Computed values

Formula & Case & Method & P-Si internuclear distance across the new bond in the optimized product structure [Å] \\
\hline
H-terminated Si(001)-(2×1) under +3.0% biaxial strain & reaction PH3(g) + H* → PH2* + H2(g) (exchange with a surface group; the two bonds swap partners) at a surface Si atom, surface cell area 2.51 nm² & r²SCAN+rVV10 & 2.27 \\